When Ta2PtGa3 (R-3m) (on the lattice of Ta2PtCu3) is calculated with hybrid DFT (HSE06) (remark: without LO-TO splitting), the highest zone-center phonon frequency is 405 cm-1. When WMo3Te8 (Imm2) (+3% biaxial strain in the (010) plane, other dimensions held) is calculated with rVV10 (remark: without LO-TO splitting), the highest zone-center phonon frequency is 263 cm-1. When ScBrI2 (C2/m) is calculated with MACE-MPA-0+D3(BJ) (machine-learned potential) (remark: without LO-TO splitting), the highest zone-center phonon frequency is 254 cm-1. We ran rVV10 on Zr3S5Se (Cm) (remark: without LO-TO splitting) and found that its highest zone-center phonon frequency is 315 cm-1.